DFT results

r2SCAN meta-GGA predicts that ZnO with 4.17% cation-site Mg doping in the layered-hexagonal (h-BN-type) phase, layers held planar (stress-free, one quasi-random Zn46Mg2O48 cell) (remark: not checked against measurements) has a lattice constant a of 3.422 Å and a c-axis length of 4.458 Å.